[DFT (r2SCAN)] a-InGaZnO4 (cooling rate 3 K/ps), Zn atom (bonded to 5 O; 3.35 Å from the defect) at an O vacancy holding one H (charge -1; as H on metal; the missing O was bonded to 2 In and 1 Ga; nearest metals Ga at 1.7 Å, In at 1.8 Å, In at 2.2 Å, Ga at 3.3 Å and Zn at 3.5 Å) (remark: not checked against measurements; a learned potential made the glass; it may ionize in a larger cell; metals trap two of the electrons, and in HSE06 such forms are almost never as stable as charge +1; without the cell's charged background, about 0.2 eV higher per unit of positive charge; with the core hole its sign may differ): initial-state Zn 1s binding-energy shift (relative to its element's mean in the defect-free film) = 0.45 eV, initial-state Zn 1s binding-energy shift (relative to the same atom without the defect) = 0.06 eV